amorphous oxide of Ga and Zn in the atomic ratio 2:1, O atom (bonded to 2 Ga and 2 Zn at 1.87 to 2.37 Å), defect-free, melt-quenched sample 8
functional: LAK on r2SCAN geometries
remark: such values missed their lab check; a learned potential made the glass
nuclear quadrupole coupling constant C_Q of ¹⁷O: 3.74 MHz

amorphous InGaZnO₄, O atom (bonded to 1 In, 1 Ga and 1 Zn; to 2 In, 1 Ga and 1 Zn without the defect; 3.01 Å from the defect) at an O vacancy holding one H (charge -1; as H on metal; the missing O was bonded to 2 In and 2 Zn; nearest metals Zn at 1.8 Å, Zn at 2.0 Å, In at 2.1 Å, In at 2.6 Å and Zn at 3.8 Å)
functional: LAK on r2SCAN geometries
remark: such values missed their lab check; a learned potential made the glass; it may ionize in a larger cell; metals trap two of the electrons, and in HSE06 such forms are almost never as stable as charge +1
nuclear quadrupole coupling constant C_Q of ¹⁷O: 4.61 MHz

amorphous oxide of In and Ga in the atomic ratio 1:5, O atom (bonded to 1 In and 2 Ga; 3.32 Å from the defect) at an O vacancy (charge 0; the missing O was bonded to 2 In and 2 Ga; nearest metals Ga at 1.0 Å, Ga at 2.2 Å, In at 2.2 Å, In at 2.8 Å and Ga at 3.2 Å)
functional: HSE06 on r2SCAN geometries
remark: such values missed their lab check; a learned potential made the glass; the sign means little, as η is near 1
nuclear quadrupole coupling constant C_Q of ¹⁷O: -3.95 MHz

a-In–Ga–Zn–O with cation ratio In:Ga:Zn = 2:1:3, O atom (bonded to 3 In and 1 Zn; 3.78 Å from the defect) at interstitial H (charge -1; as a hydroxyl; nearest metals Zn at 2.3 Å, Zn at 2.3 Å, Zn at 2.5 Å, Zn at 2.6 Å and Zn at 2.8 Å)
functional: r2SCAN
remark: such values missed their lab check; a learned potential made the glass; metals trap two of the electrons, and in HSE06 such forms are almost never as stable as charge +1; includes a lasting rearrangement of the glass
nuclear quadrupole coupling constant C_Q of ¹⁷O: -2.31 MHz
asymmetry parameter of the nuclear quadrupole interaction: 0.61